Within transition-state theory on rev-vdW-DF2//r2SCAN+rVV10, the reaction O-H* + ZnMe2 → O-ZnMe* + CH4 (first ligand exchange) on amorphous InGaZnO$_4$ with a surface OH density of 6.9 nm⁻² (1.16 nm² surface cell) (remark: r2SCAN+rVV10 missed its lab check on barriers; one patch of a glass that a learned potential made) is found to have a log10 reaction rate (s⁻¹ per free site, from the gas, 1 Torr, 100 °C) of 3.8, a log10 reaction rate (s⁻¹ per free site, from the gas, 1 Torr, 200 °C) of 3.2, a log10 reaction rate (s⁻¹ per free site, from the gas, 1 Torr, 300 °C) of 2.8, a log10 reaction rate (s⁻¹ per free site, from the gas, 1 Torr, 400 °C) of 2.6, a log10 of the rate constant (s⁻¹) for reaction from the adsorbed state at 100 °C of 6.4 and a log10 of the rate constant (s⁻¹) for reaction from the adsorbed state at 200 °C of 7.8.
Within r2SCAN on r2SCAN+rVV10 geometries, the reaction Si-O + HBr → Si-Br + H-O of one molecule with one Si-O bond in x = 1.75 composition of a-SiOₓ modeled by Si$_{40}$O$_{70}$ (site selected as typical, Si–O distance 1.62 Å, first shell of 4 O for the attacked Si and 2 Si for the leaving O, Si–O–Si = 127°) (remark: not checked against measurements; the glass is a bond-switching model) is found to have an insertion energy of the intact molecule from the gas phase to a site beside the bond in the empty glass of 0.17 eV.
Within PBEsol ΔSCF on HSE06 geometries, a Si atom (bonded to 2 O at 1.64 to 1.65 Å, 1 N at 1.70 Å and 1 Si at 2.38 Å; 1.5 Å from the defect's centre; 0.4 Å into the amorphous SiO2 from the interface) at an O vacancy (charge -1; spin moment 1 μB; 0.4 Å into the amorphous SiO2 from the interface) in a stack of SiO2 on Si3N4 (remark: atoms' shifts narrowly missed their lab check; one small model of the interface; the carrier is trapped on other atoms nearby; the frozen core made Si's shifts 12% too large in test molecules; includes this model's interface dipole) is found to have a Si 2p initial-state shift with respect to the average binding energy in the interior of the amorphous Si$_3$N$_4$ without the defect of -0.84 eV and a final-state contribution to the Si 2p core-level shift relative to the mean line inside defect-free amorphous Si$_3$N$_4$ of 0.08 eV.
Within DFT-PBEsol, Si diffusion along the Σ13 (510)[001] symmetric tilt grain boundary in fcc Al (remark: the same calculation in r2SCAN missed its lab check) is found to have a Si_Al–V_Al pair migration barrier along [001] of 0.43 eV and a Si_Al–V_Al pair migration barrier along [1$\bar{5}$0] of 1.16 eV.
One N2 molecule in amorphous-phase Nb$_2$O$_5$ (at one cell's bottleneck, in a ring of 6 Nb and 6 O atoms, centred 2.14 Å from the nearest atom of the undisturbed glass, closest contact N to O 2.55 Å) was studied in r2SCAN+rVV10 (remark: not checked against measurements; a learned potential made the glass; bonds of the glass change), where its activation energy for permeation, from the gas phase to the top of the easiest path through the glass equals 0.73 eV, its activation energy for diffusion, from the most stable site to the top of the easiest path through the glass equals 1.16 eV and its zero-point contribution to the permeation barrier equals 0.05 eV.
Fe on Ga's site in beta-Ga2O3 (C2/m) (charge -1, spin 2, on the Ga site with 6 O at a mean 2.00 Å, about Cs symmetry, nucleus: Ga with 4 O at 1.81 to 1.87 Å, 3.34 Å from the atom with the most spin, mean of 2 alike) was studied in PBEsol on HSE06 geometries, where its ⁶⁹Ga quadrupole coupling constant equals 18.4 MHz and its N↑ − N↓ in the atom's Voronoi cell equals 0.006 electrons.
Within LAK on r2SCAN geometries, an In atom (bonded to 5 O; to 4 O without the defect; 3.17 Å from the defect) at interstitial H (charge -1; as H on metal; nearest metals Ga at 1.7 Å, Zn at 1.8 Å, Ga at 2.7 Å, Ga at 3.1 Å and In at 3.2 Å) in amorphous In-Ga-Zn oxide (In:Ga:Zn = 2:3:1) (remark: such values missed their lab check, which had only other elements; a learned potential made the glass; usually not the lowest form at this charge) is found to have a ¹¹⁵In NQCC (C_Q) of -334 MHz.
An ordered monolayer of the sulfonic acid C4H10O3S (R-SO3H → RSO3* + ½ H2, R = butyl) on adsorbate-free Ta(110) surface (4.35 × 10¹⁴ molecules/cm², 1 per cell) was studied in BEEF-vdW on rev-vdW-DF2 geometries (remark: not checked against measurements), where its grafting energy per molecule from the vapour onto the ungrafted surface (favourable when negative) equals -2.40 eV and its surface work function prior to functionalisation equals 5.01 eV.
Within ωB97X-D3(BJ), the gas-phase oxidative addition Ru(CH2CHCH2)2 + H2O → RuH(CH2CHCH2)2(OH) is found to have a q$_{Hirshfeld}$(Ru) in the first reactant of 0.36 e, a d(O–H) of the reacting bond in the second reactant of 0.96 Å, a second-reactant Mayer bond order for the O–H bond that undergoes reaction of 1.00 and a net atomic charge of O in the second reactant from Hirshfeld analysis of -0.33 e.
the gas-phase dissociative electron attachment e⁻ + AlCl2(hmds) → AlCl(hmds)⁻ + Cl (hmds: bis(trimethylsilyl)amido) was studied in r2SCAN-D4//ωB97X-D3(BJ) (remark: not checked against measurements), where its thermodynamic threshold (T = 0 K) equals 3.40 eV.
the elementary step (CH3)2NNH2(ad) → CH3N(CH2)NH2(ad) + H(ad) on acac-modified Ru(0001) (ligand density 2.5 nm⁻²) (1.59 nm² cell, acac: acetylacetonate) was studied in harmonic transition-state theory on r2SCAN+rVV10//rev-vdW-DF2 (remark: the same calculation in rev-vdW-DF2 missed its lab check on clean surfaces' barriers; may be too fast, as any rise to the separated fragments isn't counted), where its log10 k$_{fwd}$ (s⁻¹) at 200 °C equals 10.5, its log10 k$_{fwd}$ (s⁻¹) at 300 °C equals 10.9 and its log10 k$_{fwd}$ (s⁻¹) at 400 °C equals 11.2.
Within LAK on r2SCAN geometries, a metal with a share of the trapped electrons at interstitial H (charge -1; with two electrons trapped on metals) in In-Ga-Zn oxide (amorphous, 1:1:4 metal atomic ratio) (remark: such values missed their lab check; a learned potential made the glass; most sites may ionize in a larger cell; most sites include a lasting rearrangement of the glass; most sites are probably less stable than at charge +1) is found to have an average absolute value of e²qQ/h (C_Q) for ⁶⁷Zn at 15 such sites occupied by zinc of 18.0 MHz, a smallest magnitude of C_Q = e²qQ/h for ⁶⁷Zn among 15 sites where the species is Zn of 11.5 MHz, a largest absolute ⁶⁷Zn quadrupole coupling constant C_Q among 15 sites occupied by Zn of 31.2 MHz and a variability (1 SD) in the magnitude of the ⁶⁷Zn QCC (C_Q) across 15 Zn-occupied sites of 5.9 MHz.